| Crystal | System | Functional | Mean net Bader charge of Er [e] | Mean net Bader charge of Zr [e] | Mean net Bader charge of O [e] |
|---|---|---|---|---|---|
| Er-substituted Pbca ZrO$_2$ (antipolar orthorhombic), Er/(all cations) = 6.25%, compensating O vacancy site fraction = 1.56% | clamped to the polar phase's (001) plane at -2% biaxial strain, in its own lowest orientation, one quasi-random Zr30Er2O63 cell | r²SCAN+rVV10 | 2.20 | 2.69 | -1.35 |